Calculated properties

When P replacing As in Ga$_{5}$In$_{2}$As$_{2}$Sb$_{5}$ (Imm2) (site fraction 1/4) is calculated with DFT-HSE06, the substitutional energy is 0.12 eV.